DFT results

Formula & Functional & Length of the breaking C-H bond in the transition state [Å] & H–O distance in the transition state, forming bond [Å] & abs(ν$_{imag}$) at the TS, rigid slab [cm⁻¹] & net QTAIM charge on the adsorbate in the transition state [e] & ZPE correction to the forward barrier [eV] \\
\hline
surface reaction CH$_3$CH* + O* ⟶ CH$_2$CH* + OH* on the Ru(10$\bar{1}$1) slab & rev-vdW-DF2 & 1.45 & 1.35 & 1483 & -1.07 & -0.15 \\